First-principles data

Within DFT-PBEsol, the band of the antisymmetric Si-Cl stretch of Cl bonded to Si (one mode per cell) at the reacting site after the step SiH2Cl2(g) → SiHCl2* + H* (at the two atoms of one dimer (bare Si and bare Ge)) on clean Si(001)-2×1 (2.4 nm² cell) (remark: not checked against measurements; the product may have lower forms; rough, from few k-points) is found to have a per-cell infrared absorption intensity summed over x and y in the surface plane of 110 km/mol. The band of the umbrella of CH3 bonded to O (2 modes per cell) at the reacting site after the step O-H* + SiPh(OMe)3 → O-SiPh(OMe)2* + MeOH on α-cristobalite SiO2(101) surface with 4.9 single silanol groups per nm² (1.6 nm² per periodic cell) was studied in DFT-PBEsol (remark: not checked against measurements; the product may have lower forms; rough, from few k-points), where its per-cell infrared absorption intensity summed over x and y in the surface plane equals 5.1 km/mol. Within r2SCAN+rVV10, the band of the bend of OH bonded to two Al and Mo (mixed with the bend of OH bonded to two Al; the highest in wavenumber of 4 such; one mode per cell) at the reacting site after the step O-H* + MoOCl4 → O-MoOCl3* + HCl on hydroxylated α-Al2O3(0001) slab bearing 15.3 bridging OH per square nanometer of surface (1.4 nm² per periodic cell) (remark: not checked against measurements; the product may have lower forms) is found to have an integrated IR absorption intensity per cell, polarised along the surface normal of 16 km/mol. Within DFT-PBEsol, the band of the N-H stretch of weakly hydrogen-bonded NH bonded to two Si (one mode per cell) on a-Si3N4 with NH2 and NH surface densities of 4.3 and 4.3 nm⁻² (1.2 nm² per periodic cell) (remark: not checked against measurements; one small patch, and a learned potential made the glass) is found to have an integrated IR absorption intensity per cell, polarised along the surface normal of 9.2 km/mol. Within r2SCAN+rVV10, the band of the Al-N stretch of NH2 bonded to Al (mixed with the motion of the slab's own bonds; one mode per cell) at the reacting site after the step N-H* + Hf(NEtMe)4 → N-Hf(NEtMe)3* + HNEtMe on AlN(10-10), with one NH2 on each top Al and one H on each top N (0.9 nm² cell) (remark: not checked against measurements; noisy force constants; the product may have lower forms) is found to have an integrated IR absorption intensity per cell, polarised along the surface normal of 12 km/mol. The band of the antisymmetric Si-H stretch of SiH3 bonded to Si (one mode per cell) at the reacting site after the step SiH4(g) → SiH3* + H* (at the two atoms of one dimer (bare Si and bare Si)) on clean Si0.5Ge0.5(001)-2×1 (2.5 nm² per periodic cell) was studied in DFT-PBEsol (remark: not checked against measurements; the product may have lower forms; rough, from few k-points), where its per-cell infrared absorption intensity summed over x and y in the surface plane equals 96 km/mol. Within r2SCAN+rVV10, the band of the P-H stretch of PH bonded to Ga, In and P (one mode per cell) at the reacting site before the step PH3(g) + H* → PH2* + H2(g) (at a surface P atom; with one H on each dimer) on H-covered In0.5Ga0.5P(001)-2×2 (1.3 nm² cell) (remark: not checked against measurements) is found to have an integrated IR absorption intensity per cell, polarised along the surface normal of 1.4 km/mol. Within rev-vdW-DF2, the band of the symmetric C-H stretch of CH3 bonded to O (3 modes per cell) at the reacting site after the step O-H* + Hf(OMe)4 → O-Hf(OMe)3* + MeOH on OH-covered monoclinic HfO2(-111) (2.3 terminal OH nm⁻², 2.3 bridging OH nm⁻²) (1.3 nm² per periodic cell) (remark: not checked against measurements; the product may have lower forms) is found to have an integrated IR absorption intensity per cell, polarised along the surface normal of 120 km/mol. Within DFT-PBEsol, the band of the symmetric Si-C stretch of CH3 bonded to Si (one mode per cell) at the reacting site after the step Si-H* + SiMe3(NMe2) → Si-SiMe3* + HNMe2 on (0001) face of 4H-SiC with each surface silicon capped by a single hydrogen atom (1.0 nm² per periodic cell) (remark: not checked against measurements; the product may have lower forms) is found to have an integrated IR absorption intensity per cell, polarised along the surface normal of 1.9 km/mol. Within DFT-PBEsol, the band of the bend of OH bonded to two Zr (the lower in wavenumber of 2 such; one mode per cell) at the reacting site before the step O-H* + MoO2Cl2 → O-MoO2Cl* + HCl on hydroxylated m-ZrO2(-111) with 4.5 bridging OH/nm² (1.3 nm² per periodic cell) (remark: not checked against measurements) is found to have an integrated IR absorption intensity per cell, polarised along the surface normal of 39 km/mol. Within rev-vdW-DF2, the band of the S-C stretch of CH2 bonded to C and S (mixed with the skeletal bend at Ru bonded to 9 Ru and S; one mode per cell) at the reacting site after the step EtSH → SEt* + H* (EtSH dissociates at a bond to H) on clean (0001) surface of ruthenium (1.0 nm² per periodic cell) (remark: not checked against measurements; the product may have lower forms) is found to have an integrated IR absorption intensity per cell, polarised along the surface normal of 0.5 km/mol. Within DFT-PBEsol, the band of the symmetric Ge-H stretch of GeH3 bonded to Ge (one mode per cell) at the reacting site after the step GeH4(g) → GeH3* + H* (at two bonded surface atoms (bare Ge and bare Ge)) on (110)-oriented germanium with hydrogen surface termination outside the reaction site (1.4 nm² per periodic cell) (remark: not checked against measurements; the product may have lower forms) is found to have an integrated IR absorption intensity per cell, polarised along the surface normal of 38 km/mol.